Task: estimate the LAK on r2SCAN geometries result for an O atom (bonded to 2 Ga and 1 Zn; 3.61 Å from the defect) at an O vacancy (charge 0; the missing O was bonded to 1 In and 2 Zn; nearest metals In at 1.7 Å, Zn at 1.7 Å, Zn at 2.9 Å, Ga at 3.1 Å and Ga at 3.3 Å) in amorphous InGaZnO4 of low density (5.24 g/cm³) (remark: such values missed their lab check; a learned potential made the glass).
Answer: ¹⁷O quadrupole coupling constant (C_Q) 4.99 MHz